AuScSnTe<sub>3</sub> [P2<sub>1</sub>/m] by r2SCAN+rVV10 -> elastic constant C<sub>44</sub> 26.5 GPa, elastic constant C<sub>55</sub> 23.6 GPa, elastic constant C<sub>66</sub> 2.1 GPa, elastic constant C<sub>15</sub> 7.1 GPa, elastic constant C<sub>25</sub> -0.3 GPa, elastic constant C<sub>35</sub> 5.0 GPa
FeSiF₆ [P1̄] by r2SCAN+U -> elastic constant C<sub>11</sub> 69.9 GPa, elastic constant C<sub>12</sub> -8.6 GPa, elastic constant C<sub>13</sub> 27.0 GPa, elastic constant C<sub>22</sub> 67.3 GPa, elastic constant C<sub>23</sub> 34.8 GPa, elastic constant C<sub>33</sub> 99.4 GPa
ZnAs2O4 [P42/mbc] by r2SCAN -> elastic constant C<sub>11</sub> 69.8 GPa, elastic constant C<sub>12</sub> 57.3 GPa, elastic constant C<sub>13</sub> 32.6 GPa, elastic constant C<sub>33</sub> 155 GPa, elastic constant C<sub>44</sub> 29.2 GPa, elastic constant C<sub>66</sub> 39.0 GPa
KSc2F7 [Cmmm] by r2SCAN -> elastic constant C<sub>44</sub> 18.0 GPa, elastic constant C<sub>55</sub> 22.9 GPa, elastic constant C<sub>66</sub> 33.5 GPa
Sr13Mg2 [P-1] by r2SCAN -> elastic constant C<sub>24</sub> 0.1 GPa, elastic constant C<sub>25</sub> 1.5 GPa, elastic constant C<sub>26</sub> -0.2 GPa, elastic constant C<sub>34</sub> 1.2 GPa, elastic constant C<sub>35</sub> -5.5 GPa, elastic constant C<sub>36</sub> 0.6 GPa
Y3GaSi3 [Imm2] by r2SCAN -> elastic constant C<sub>11</sub> 198 GPa, elastic constant C<sub>12</sub> 64.9 GPa, elastic constant C<sub>13</sub> 35.1 GPa, elastic constant C<sub>22</sub> 148 GPa, elastic constant C<sub>23</sub> 39.9 GPa, elastic constant C<sub>33</sub> 208 GPa
Ca<sub>2</sub>Rh<sub>2</sub>Al<sub>3</sub> [C2/m] by r2SCAN -> elastic constant C<sub>44</sub> 79.0 GPa, elastic constant C<sub>55</sub> 41.1 GPa, elastic constant C<sub>66</sub> 35.4 GPa, elastic constant C<sub>15</sub> -4.6 GPa, elastic constant C<sub>25</sub> 11.9 GPa, elastic constant C<sub>35</sub> 25.3 GPa
LaIr<sub>6</sub>Si<sub>4</sub> [P-6m2] by r2SCAN -> elastic constant C<sub>11</sub> 416 GPa, elastic constant C<sub>12</sub> 159 GPa, elastic constant C<sub>13</sub> 180 GPa, elastic constant C<sub>33</sub> 386 GPa, elastic constant C<sub>44</sub> 109 GPa
MnW(PO<sub>4</sub>)<sub>2</sub> [P2<sub>1</sub>/m] by r2SCAN+U -> elastic constant C<sub>11</sub> 80.8 GPa, elastic constant C<sub>12</sub> 26.3 GPa, elastic constant C<sub>13</sub> 37.4 GPa, elastic constant C<sub>22</sub> 163 GPa, elastic constant C<sub>23</sub> 16.9 GPa, elastic constant C<sub>33</sub> 91.9 GPa
BaSn<sub>2</sub> [Fd-3m] by r2SCAN -> elastic constant C<sub>11</sub> 73.7 GPa, elastic constant C<sub>12</sub> 22.6 GPa, elastic constant C<sub>44</sub> 24.4 GPa
CsLaTe<sub>4</sub> [P4/nbm] by r2SCAN+rVV10 -> elastic constant C<sub>11</sub> 51.4 GPa, elastic constant C<sub>12</sub> 29.1 GPa, elastic constant C<sub>13</sub> 14.5 GPa, elastic constant C<sub>33</sub> 39.4 GPa, elastic constant C<sub>44</sub> 11.9 GPa, elastic constant C<sub>66</sub> 31.9 GPa
AgCuVO<sub>4</sub> [Pnma] by r2SCAN -> elastic constant C<sub>44</sub> 18.2 GPa, elastic constant C<sub>55</sub> 42.4 GPa, elastic constant C<sub>66</sub> 34.4 GPa